Simulation summary

Calculations on the gas-phase reaction MoCl5 + Si(OH)(OSiH3)3 → Mo(OH)Cl4 + SiCl(OSiH3)3 (second reactant: a molecular model of a lone silanol; surface modeled: silica) with ωB97X-D3(BJ) yield a reaction entropy at 298 K and 1 bar of 0.9 J/(mol K).
With ωB97X-D3(BJ), we obtain for the gas-phase oxidative addition Ir(MeCp) + HBr → IrH(MeCp)Br a reaction entropy at 298 K and 1 bar of -160.7 J/(mol K) and a zero-point contribution to the reaction enthalpy of 13.1 kJ/mol.
With ωB97X-D3(BJ), we obtain for the gas-phase protolysis MoCl4F + HF → MoCl3F2 + HCl a reaction entropy at 298 K and 1 bar of 2.3 J/(mol K) and a zero-point contribution to the reaction enthalpy of -3.9 kJ/mol.
Calculations on the gas-phase proton-transfer reaction SiF$_{3}$CH$_{3}$ + HF → SiF$_{4}$ + CH$_{4}$ with ωB97X-D3(BJ) yield a reaction entropy at 298 K and 1 bar of -18.3 J/(mol K) and a zero-point contribution to the reaction enthalpy of 4.4 kJ/mol.
Calculations on the gas-phase reaction Sc(OMe)3 + NH3 → Sc(NH2)(OMe)2 + MeOH with PBE0-D3(BJ) (remark: not checked against measurements) yield a reaction entropy at 298 K and 1 bar of 16 J/(mol K).
With ωB97X-D3(BJ), we obtain for the gas-phase proton-transfer reaction SiHI$_{2}$N(CH$_{3}$)$_{2}$ + HI → SiI$_{3}$N(CH$_{3}$)$_{2}$ + H$_{2}$ a reaction entropy at 298 K and 1 bar of -36.9 J/(mol K) and a zero-point contribution to the reaction enthalpy of -7.8 kJ/mol.
Calculations on the gas-phase protolysis WH2Cp2 + H2O2 → WH(OOH)Cp2 + H2 with ωB97X-D3(BJ) yield a reaction entropy at 298 K and 1 bar of -45.6 J/(mol K) and a zero-point contribution to the reaction enthalpy of -18.0 kJ/mol.
Calculations on the insertion Sn(CH$_{3}$)$_{4}$(g) + GeH$_{2}$(g) → Sn(GeH$_{2}$CH$_{3}$)(CH$_{3}$)$_{3}$(g) with ωB97X-D3(BJ) yield a reaction entropy at 298 K and 1 bar of -137.7 J/(mol K) and a zero-point contribution to the reaction enthalpy of 15.6 kJ/mol.